DFT results

| Compound | Symmetry | Case | Theory | Remark | ⁸⁹Y isotropic hyperfine coupling constant [MHz] | Anisotropic ⁸⁹Y hyperfine parameter b (A∥ = a + 2b) [MHz] |
|---|---|---|---|---|---|---|
| cubic yttria | Ia-3, No. 206 | Al-Al pair (Al_Y–Al_Y), charge -1, spin 1/2, on the Y site with 6 O at a mean 2.28 Å and the Y site with 6 O at a mean 2.28 Å, about C1 symmetry, nucleus: Y with 6 O at 2.27 to 2.35 Å, 3.8 Å from the atom with the most spin | HSE06 | hardly checked against measurements for such a metal; the orbital term is left out, and may be large; the isotropic part lacks core polarization | -21.4 | -1.11 |